{"formula": "an S vacancy near the interface of amorphous HfO2 on monolayer WS2", "case": "1.5 Å into the monolayer WS2 from interface 2, at a site bonded to 3 W", "xc": "HISS", "remark": "one site in one model; the same calculation in HSE06 missed its lab check", "transition level above valence band of monolayer WS2 (0/-1) [eV]": 1.49}